1. reaction NH* → H* + N* on Si/Ti-terminated C54-TiSi2(131) (axes a < b < c): harmonic transition-state theory on optB88-vdW//rev-vdW-DF2 (remark: the same calculation in rev-vdW-DF2 missed its lab check on barriers) log10 of the forward rate coefficient in s⁻¹ at 200 °C -2.9, log10 of the forward rate coefficient in s⁻¹ at 300 °C -0.1, log10 of the forward rate coefficient in s⁻¹ at 400 °C 1.9, common logarithm of the rate constant of the back reaction in s⁻¹ per site, at 300 °C and unit coverages 0.8
2. MoO(OH)F₂(a) → MoO₂F₂(a) + H(a) on the Mo(110) facet: harmonic transition-state theory on r²SCAN+rVV10//rev-vdW-DF2 (remark: the same calculation in rev-vdW-DF2 missed its lab check on barriers) log10 of the forward rate coefficient in s⁻¹ at 200 °C 6.7, log10 of the forward rate coefficient in s⁻¹ at 300 °C 7.8, log10 of the forward rate coefficient in s⁻¹ at 400 °C 8.7, common logarithm of the rate constant of the back reaction in s⁻¹ per site, at 300 °C and unit coverages -2.6
3. dissociation of adsorbed Ru(OH) into Ru* and OH* on Ru(0001): harmonic transition-state theory on optB88-vdW//rev-vdW-DF2 (remark: the same calculation in rev-vdW-DF2 missed its lab check on barriers) log10 of the forward rate coefficient in s⁻¹ at 200 °C 3.5, log10 of the forward rate coefficient in s⁻¹ at 300 °C 5.0, log10 of the forward rate coefficient in s⁻¹ at 400 °C 6.1, common logarithm of the rate constant of the back reaction in s⁻¹ per site, at 300 °C and unit coverages 9.1
4. CH₃C(O)NCH₂(a) → CH₃C(O)NCH(a) + H(a) on the Rh(111) facet: harmonic transition-state theory on optB88-vdW//rev-vdW-DF2 (remark: the same calculation in rev-vdW-DF2 missed its lab check on barriers) log10 of the forward rate coefficient in s⁻¹ at 200 °C 5.7, log10 of the forward rate coefficient in s⁻¹ at 300 °C 7.1, log10 of the forward rate coefficient in s⁻¹ at 400 °C 8.0, common logarithm of the rate constant of the back reaction in s⁻¹ per site, at 300 °C and unit coverages 7.5, log10 of the reaction probability per gas-surface collision at 300 °C 0.0
5. the reaction PF* → F* + P* on Ir(111): harmonic transition-state theory on rev-vdW-DF2 (remark: this method missed its lab check on barriers) log10 of the forward rate coefficient in s⁻¹ at 200 °C 2.6, log10 of the forward rate coefficient in s⁻¹ at 300 °C 4.4, log10 of the forward rate coefficient in s⁻¹ at 400 °C 5.7, common logarithm of the rate constant of the back reaction in s⁻¹ per site, at 300 °C and unit coverages 9.1
6. reaction N2* → 2 N* on Hf/N-terminated HfN(100): harmonic transition-state theory on optB88-vdW//rev-vdW-DF2 (remark: the same calculation in rev-vdW-DF2 missed its lab check on barriers; the program warned about an electronic state; a much lower path may exist; an earlier saddle may be higher) log10 of the forward rate coefficient in s⁻¹ at 200 °C -15.6, log10 of the forward rate coefficient in s⁻¹ at 300 °C -10.9, log10 of the forward rate coefficient in s⁻¹ at 400 °C -7.6, common logarithm of the rate constant of the back reaction in s⁻¹ per site, at 300 °C and unit coverages 0.7, log10 of the reaction probability per gas-surface collision at 300 °C -19.6
7. CH₃OH* → CH₃* + OH* on Al-terminated θ-CuAl₂(001): harmonic transition-state theory on r²SCAN+rVV10//rev-vdW-DF2 (remark: the same calculation in rev-vdW-DF2 missed its lab check on barriers) log10 of the forward rate coefficient in s⁻¹ at 200 °C 3.2, log10 of the forward rate coefficient in s⁻¹ at 300 °C 5.2, log10 of the forward rate coefficient in s⁻¹ at 400 °C 6.7, common logarithm of the rate constant of the back reaction in s⁻¹ per site, at 300 °C and unit coverages -12.4, log10 of the reaction probability per gas-surface collision at 300 °C -3.5